Computed values

r2SCAN+D3(BJ) run on Ga7AlAs7Sb (space group R3m) finished: energy of formation = -0.42 eV/atom
rev-vdW-DF2 run on ZrNbSi2Sb2 (space group P4mm) finished: energy of formation = -0.53 eV/atom
hybrid DFT (HSE06) run on In3GaP3Sb (space group Pm) finished: energy of formation = -0.27 eV/atom
DFT (PBEsol) run on Al4C2SSe (space group I-4) finished: energy of formation = -0.49 eV/atom